With PBE, we obtain for B20 RuGe in P213 a ΔHf of -0.25 eV atom⁻¹.